Simulation summary

## reaction of adsorbed cyclo[C(C(C)(CH3))CHCC(CH2)CHCH] with adsorbed O to adsorbed cyclo[C(C(C)(CH3))CCC(CH2)CHCH] and OH on Ru(0001)
RPBE//rev-vdW-DF2 results
remark: not checked against measurements
reaction energy (each species adsorbed separately): 0.62 eV